Calculated properties

(1 1 0)-oriented AlN surface in F-43m, 4.6 Å thin film by DFT-LDA (remark: doubtful: it includes the strain energy of another functional's geometry) → specific surface energy 2.66 J/m²
(0001)-oriented beta-Si3N4 surface in P63/m, 7.3 Å thin film by r2SCAN meta-GGA (remark: doubtful: it includes the strain energy of another functional's geometry) → specific surface energy 3.01 J/m²; vs experiment: Si3N4 (phase not stated): mean surface energy = 1.8 J/m² (powder, clean, not oxidised)
(11-20)-oriented HfNbCrN3 surface in P3m1, 4.8 Å thin film by DFT (PBE) (remark: doubtful) → specific surface energy 2.24 J/m²
(1 0 0)-oriented Li2Sr2CTe surface in Pmn21, 6.2 Å thin film by DFT (PBEsol) → specific surface energy 0.30 J/m²
NiSi2 in Fm-3m, (111) surface, 6.3 Å film by PET-OMat-S (machine-learned potential) → specific surface energy 1.14 J/m²
(0 0 1)-oriented PdSi surface in P213, 4.9 Å thin film by optB88-vdW (remark: doubtful: it includes the strain energy of another functional's geometry) → specific surface energy 0.75 J/m²
(11-20)-oriented ordered In0.8Ga0.2As0.4Sb0.6 surface in R3m, 9.0 Å thin film by DFT (PBE) → specific surface energy 0.30 J/m²
(11-20)-oriented Al5N2P2As surface in R3m, 7.1 Å thin film by SevenNet-0 (machine-learned potential) → specific surface energy 0.36 J/m²
(0 1 0)-oriented GaAl2As3 surface in Imm2, 6.0 Å thin film by PBE+D4 → specific surface energy 1.04 J/m²
(11-20)-oriented CoNi2Si6 surface in P-3m1, 7.6 Å thin film by PET-OMat-S (machine-learned potential) → specific surface energy 1.37 J/m²
rock-salt HfN in Fm-3m, (110) surface, 11.3 Å film by rVV10 (remark: doubtful: it includes the strain energy of another functional's geometry) → specific surface energy 2.84 J/m²
(11-20)-oriented Be2YTaSi2 surface in P-3m1, 3.7 Å thin film by PET-OMat-S (machine-learned potential) → specific surface energy 1.86 J/m²
(1 0 0)-oriented NaTaO3 surface in Cmcm, 7.2 Å thin film by CHGNet 0.3.0 (machine-learned potential) → specific surface energy 0.26 J/m²
(0 0 1)-oriented Al4GeO8 surface in C2/m, 7.6 Å thin film by vdW-DF-cx (remark: doubtful: it includes the strain energy of another functional's geometry) → specific surface energy 1.93 J/m²
(11-20)-oriented Ga2NAs surface in P3m1, 7.3 Å thin film by PET-OMAD-S (machine-learned potential) → specific surface energy 0.14 J/m²
(1 1 0)-oriented VWSi4 surface in C2/m, 5.9 Å thin film by DFT (PBE) → specific surface energy 2.20 J/m²